Calculated properties

Within PET-OMat-S (machine-learned potential), nickel-site iridium (Ir_Ni) in L12 Ni3Sn (space group Pm-3m, no. 221) (1-in-24 replacement) is found to have an energy of substitution of 0.33 eV.
Nitrogen-site boron (B_N) in cubic antiperovskite Ni3ZnN (1-in-8 replacement) was studied in r2SCAN, where its energy of substitution equals 0.37 eV.
Nb substituting for Zr (site 1 of 3) in Zr3SSe5 (space group P3m1) (1 in 12) was studied in r²SCAN+rVV10, where its energy of substitution equals 2.42 eV.
Within optB88-vdW, Hg substituting for In (next to 1 P and 3 Sb) in In3Ga3PSb5 (space group Cm) (1 in 9) (remark: doubtful: it includes the strain energy of another functional's geometry) is found to have an energy of substitution of 0.84 eV.
Germanium-site silicon (Si_Ge) (site 2 of 3) in Sr2Pd3InGe4 (space group C222, no. 21) (1-in-12 replacement) was studied in LDA (remark: doubtful: it includes the strain energy of another functional's geometry), where its energy of substitution equals -0.13 eV.
Antimony-site silicon (Si_Sb) (site 3 of 4) in Sb2S3 (space group P-1, no. 2) (1-in-16 replacement) was studied in LDA (remark: doubtful: it includes the strain energy of another functional's geometry), where its energy of substitution equals 0.30 eV.
Within HSE06, potassium-site barium (Ba_K) in KNbO3 (space group Amm2, no. 38) (1-in-6 replacement) is found to have an energy of substitution of -1.81 eV.
Within GAM, In substituting for Cd in CdZnO2 (space group Cmmm) (1 in 8) (remark: doubtful: it includes the strain energy of another functional's geometry) is found to have an energy of substitution of -0.73 eV.
Bismuth-site germanium (Ge_Bi) in BiAlF6 (space group R-3, no. 148) (1-in-4 replacement) was studied in MACE-MPA-0 (machine-learned potential), where its energy of substitution equals 2.06 eV.
Zinc-site copper (Cu_Zn) (next to 4 Se) in ordered ZnS0.25Se0.75 (space group P-4m2, no. 115) (1-in-16 replacement) was studied in r2SCAN, where its energy of substitution equals 1.71 eV.
Within PBEsol, Mn substituting for Mo in TiMoAl4 (space group I-4m2) (1 in 4) is found to have an energy of substitution of -0.05 eV.
Within LDA, Pb substituting for Ag in CsAgO (space group I4/mmm) (1 in 12) (remark: doubtful: it includes the strain energy of another functional's geometry) is found to have an energy of substitution of 0.50 eV.
Within PBEsol, F substituting for B in V3B2 (space group P4/mbm) (1 in 12) is found to have an energy of substitution of 1.18 eV.
Within WC, strontium-site potassium (K_Sr) (12-fold site) in Sr3Pt4Ge2 (space group C2/m, no. 12) (1-in-9 replacement) (remark: doubtful: it includes the strain energy of another functional's geometry) is found to have an energy of substitution of 1.99 eV.
Within PET-OMAD-S+D3(BJ) (machine-learned potential), gold-site magnesium (Mg_Au) in Ag3AuSe2 (space group I4_132, no. 214) (1-in-4 replacement) is found to have an energy of substitution of -1.06 eV.
Within PBEsol, yttrium-site tantalum (Ta_Y) (site 2 of 3) in B-type Y2O3 (1-in-18 replacement) is found to have an energy of substitution of 4.96 eV.